Computed values

| crystal | space group | system | method | result |
|---|---|---|---|---|
| AcNiGe<sub>3</sub> (actinium nickel germanide) | I4mm, No. 107 | - | phonons alone in r2SCAN, at 300 K | mean free path of electrons at 300 K in r2SCAN 14.3 nm |
| Ca<sub>2</sub>PtO<sub>4</sub> (calcium platinum oxide) | Pbam, No. 55 | - | DFT (r2SCAN) | net moment 0.00 μB per atom |
| ZrNb<sub>3</sub> intermetallic | Fm-3m, No. 225 | (210)-oriented surface | DFT (r2SCAN) | surface energy 2.05 J/m² |
| GaAl<sub>6</sub>Sb<sub>7</sub> (gallium aluminum antimonide) | R3m, No. 160 | - | TASK | calculated excess of the least direct gap over the band gap in TASK 0.00 eV |
| Mg<sub>4</sub>Cd<sub>3</sub>ZnTe<sub>8</sub> (magnesium cadmium zinc telluride) | P-4, No. 81 | - | r2SCAN+rVV10 | volume 33.1 Å³ per atom |
| AsBiSSe<sub>2</sub> | R3m, No. 160 | - | r2SCAN with spin-orbit coupling | spin splitting at the valence edge in r2SCAN 150 meV; linear coefficient of the valence edge's spin splitting in r2SCAN 1.96 eV Å; share of Rashba's pattern in the valence edge's spins in r2SCAN 100 %; share of the valence edge's spins on one axis in r2SCAN 50 %; overall share of the valence edge's spins on one axis in r2SCAN 50 % |
| NaYVWO6 | P21 | - | r2SCAN+U | volume 11.6 Å³ per atom |
| In<sub>4</sub>Bi<sub>3</sub> intermetallic | P2<sub>1</sub>/m, No. 11 | - | r2SCAN+rVV10 | shear modulus 20 GPa; Young's modulus 53 GPa |